Computed values

Within DFT (r2SCAN), orthorhombic Mo1 Se1 Te1 [Pnma] is found to have a density ρ of 6.74 g/cc, a ΔE vs. competing phases of 12 meV per atom and a cohesive energy of 3.99 eV/atom.